Simulation summary

Crystal  Symmetry  Case  Method  Remark  Result  experiment
rock-salt uranium arsenide  -  -  r2SCAN+SOC  -  magnetic moment 1.14 μB per atom  -
Cl₂CsFHg  #11  -  LDA  -  electron effective mass 0.50 electron masses  -
Ga₃In₂P₅  #119  -  HSE06  -  theoretical widest gap near the Fermi level 1.951 eV; theoretical gap between filled and empty levels 1.951 eV  Ga0.6In0.4P (alloy, F-43m): band gap = 1.85 eV (approximate, 30-35 nm film made by In ion implantation into GaP(111) and annealing)
Bi₂F₁₂Mg  #2  two-dimensional structure, 2 ML  r2SCAN+D3(BJ)  -  ionization energy 11.07 eV  -
Ca8PdAu5Zn2  Fmm2  -  r2SCAN+rVV10  -  theoretical band gap 0.00 eV  -
TaW2Mo  P4mm  neutral Mo-on-W antisite (14-fold site), 32-atom cell  PBEsol  -  density of states within about 0.4 eV of the Fermi level 0.443 states/eV per atom  -
AsFeO₆Sr₂  #87  Co substituting for Fe (Co(Fe)), 1 out of 4  HSE06  not the ground state  largest spin moment on one atom 4.187 μB  -
AlAu₅Pd₆  #71  neutral Au-site vacancy (V(Au)) (site 2 of 3), supercell size: 24 atoms  r2SCAN+SOC  -  density of states within about 0.4 eV of the Fermi level 0.431 states/eV per atom  -
Pt2Ni2Cu2Al9  P3m1  neutral Pt vacancy (site 1 of 2), 45-atom cell  PBEsol  -  density of states within about 0.4 eV of the Fermi level 0.226 states/eV per atom  -
Cl₅Cs₂OTa  #107  neutral Cs-site vacancy (V(Cs)), supercell size: 36 atoms  r2SCAN  -  net spin moment of the cell 1 μB; largest spin moment on one atom 0.205 μB  -
AlCu₂Mn Heusler alloy  #225  (110)-oriented surface, film 4.1 angstroms in thickness  HSE06  -  density of states within about 0.2 eV of the Fermi level 0.376 states/eV per atom; largest spin moment on one atom 4.395 μB  -
HfPtS₃Se  #6  two-dimensional structure, 1 layer thick  rVV10  doubtful  ionization energy 6.26 eV  -
TiW  Cmme  (110) surface, 3.9 Å film  r2SCAN  -  work function 3.96 eV  -
Sr2Pt2Sn  C2/c  (010) surface, 8.9 Å film  rev-vdW-DF2  -  work function 3.30 eV  -
Bi₂CaO₆  #162  (112̄0)-oriented surface, film 5.5 angstroms in thickness  PBEsol  -  theoretical band gap 0.83 eV  -
AlInSb₂  #115  neutral Sb-on-Al antisite (Sb(Al)), relative to the pure elements, supercell of 32 atoms  r2SCAN  -  formation energy 1.92 eV  -